crystal	symmetry	system	method	remark	charge-state transition level (6+/4+) referenced to the VBM [eV]
monoclinic ZrO2	P21/c	C on O's site next to Ge on Zr's site	PBE0	the host may rearrange around C_O–Ge_Zr(+6); C_O–Ge_Zr(+6) may not be converged	2.15